Task: estimate the RPBE//r²SCAN+rVV10 result for the clean GaAs(110) surface after uptake of 5.9 F atoms/nm² (1.35 nm² cell) (remark: a rebuilt layer, which a real surface needn't reach; r2SCAN+rVV10 missed its lab check on level shifts).
Answer: shift of the vacuum level from the unmodified surface (against the potential deep in the slab) 1.60 eV

Task: estimate the RPBE//r²SCAN+rVV10 result for initially bare α-Al2O3(1-102), after replacing 1.6 O per nm² by 2 Br each (1.22 nm² cell) (remark: a rebuilt layer, which a real surface needn't reach).
Answer: shift of the vacuum level from the unmodified surface (against the potential deep in the slab) 0.77 eV

Task: estimate the r²SCAN+rVV10 result for Ge(111) terminated with 1 ML Cl (one per top Ge atom) and carrying an extra 1.6 Cl/nm² (1.25 nm² cell) (remark: a rebuilt layer, which a real surface needn't reach; this method missed its lab check on level shifts).
Answer: shift of the vacuum level from the unmodified surface (against the potential deep in the slab) 0.16 eV

Q: What does HSE06//r²SCAN+rVV10 give for 4H-SiC(11-20) + 0.9 HBr/nm² (adsorbed on the bare surface) (1.07 nm² cell) (remark: r2SCAN+rVV10 missed its lab check on level shifts)?
A: The shift of the vacuum level from the unmodified surface (against the potential deep in the slab) is 0.12 eV.